[r²SCAN] F-43m InAs containing 5.6×10²⁰ cm⁻³ of Tl_In defects (3.12% of In sites), uncharged dopants in a regular array, lattice held at its r2SCAN+rVV10 size and shape before doping, -43m symmetry at the dopant (remark: not checked against measurements): average Tl nearest-neighbor distance = 2.682 Å, Tl displacement from the substitutional site = 0.00 Å, average nearest-neighbor distance of the replaced atom in the undoped crystal = 2.634 Å
[r²SCAN] rhombohedral InGaZnO4 (R3m) with Tl substituting for 11.1% of the In (1.4×10²¹ dopants per cm³), crystal with Ga and Zn in separate layers, periodic array of neutral dopants, at the undoped r2SCAN lattice, site symmetry m (remark: not checked against measurements; the cell's shape limits the site symmetry): average Tl nearest-neighbor distance = 2.266 Å, smallest interatomic separation between Tl and its nearest neighbors (NN) = 2.258 Å, longest bond distance from Tl to its first coordination shell = 2.274 Å, Tl displacement from the substitutional site = 0.02 Å, average nearest-neighbor distance of the replaced atom in the undoped crystal = 2.188 Å